With ωB97M-V//ωB97X-D3(BJ), we obtain for gaseous PO2Cl (name: chlorodioxophosphorus) (remark: not checked against measurements) a vertical ionization potential of 12.43 eV, a first adiabatic ionization energy of 12.05 eV, an electron affinity at the fixed neutral geometry of 0.55 eV, an AEA of 2.10 eV and an anion vertical detachment energy of 3.45 eV.
Calculations on gaseous TiCl2(NMe2) (name: dichloro(dimethylamido)titanium) with r2SCAN-D4//ωB97X-D3(BJ) (remark: not checked against measurements) yield a vertical ionization potential of 7.46 eV, a first adiabatic ionization energy of 7.37 eV, an electron affinity at the fixed neutral geometry of 0.64 eV, an AEA of 0.99 eV and an anion vertical detachment energy of 1.34 eV.
With CCSD(T)//ωB97X-D3(BJ), we obtain for gaseous LaCl2(OMe) (name: dichloro(methoxo)lanthanum) (remark: not checked against measurements) a vertical ionization potential of 10.39 eV, a first adiabatic ionization energy of 9.55 eV, an electron affinity at the fixed neutral geometry of 0.98 eV, an AEA of 1.07 eV and an anion vertical detachment energy of 1.20 eV.
With B2GP-PLYP-D3(BJ)//ωB97X-D3(BJ), we obtain for gaseous HfCpMe2 (name: (cyclopentadienyl)dimethylhafnium) (remark: not checked against measurements) a vertical ionization potential of 6.18 eV, a first adiabatic ionization energy of 5.92 eV, an electron affinity at the fixed neutral geometry of 0.31 eV, an AEA of 0.38 eV and an anion vertical detachment energy of 0.43 eV.